Simulation summary

formula, symmetry, theory, result
Rh4NbScLi2, #166, DFT (PBE), mean atomic volume 14.7 Å³/atom
VNb2TaO10, #6, DFT (PBE), E_f -2.59 eV/atom